{"formula": "Sc₄BiTeSe₂", "sg": "I-4m2, no. 119", "xc": "MS0", "remark": "doubtful: it includes the strain energy of another functional's geometry", "ΔE_mix vs. I4/mmm Sc₄BiTe₃ and I4/mmm Sc₄BiSe₃ [meV per atom]": 11.76}
{"formula": "Sc₄BiTe₂Se", "sg": "I4/mmm, no. 139", "xc": "MS0", "remark": "doubtful: it includes the strain energy of another functional's geometry", "ΔE_mix vs. I4/mmm Sc₄BiTe₃ and I4/mmm Sc₄BiSe₃ [meV per atom]": 16.60}